{"compound": "strontium calcium oxide Sr4CaO5", "space_group": "I4/m", "system": "yttrium atom occupying a calcium lattice site, 1/4 substitution", "method": "r2SCAN meta-GGA", "substitutional energy [eV]": 0.2}